Simulation summary

## substitutional Bi on the Zr site in amorphous Ni₅₀Zr₅₀, mean over sites
RPBE on r2SCAN geometries results
remark: not checked against measurements; a learned potential made the glass; only 2 sites gave a value
substitutional energy with respect to bulk bismuth and bulk zirconium: 0.36 eV